{"compound": "Ir3 Sc2 Si1", "space_group": "R-3m, No. 166", "method": "r2SCAN", "Bader partial charge averaged over Sc sites [e]": 1.64, "Bader partial charge averaged over Ir sites [e]": -1.40, "Bader partial charge averaged over Si sites [e]": 0.93}